Task: estimate the HSE06 hybrid DFT result for an Au interstitial defect ($\mathrm{Au_{i}}$) in 4H-SiC (P6$_{3}$mc) (4H polytype, charge 0, spin 1/2, about C1 symmetry, nucleus: Si with 4 C at 1.85 to 1.91 Å and 1 Si at 2.45 Å, 2.45 Å from the atom with the most spin) (remark: this charge is never the stable one).
Answer: N↑ − N↓ in the atom's Voronoi cell 0.036 electrons, s-projected spin magnetization within the atom's PAW sphere 0.002 electrons, site-projected net spin of p character (PAW sphere) -0.002 electrons and N$_{d}$↑ − N$_{d}$↓ in the atom's PAW sphere 0.012 electrons

Q: What does PBEsol on HSE06 geometries give for Nb on Hf's site next to a vacancy of O in monoclinic HfO2 (P21/c) (charge 0, spin 1/2, on the O site with 4 Hf at a mean 2.20 Å, about C1 symmetry, nucleus: Hf with 7 O at 2.04 to 2.24 Å, 3.56 Å from the atom with the most spin)?
A: The N↑ − N↓ in the atom's Voronoi cell is 0.004 electrons.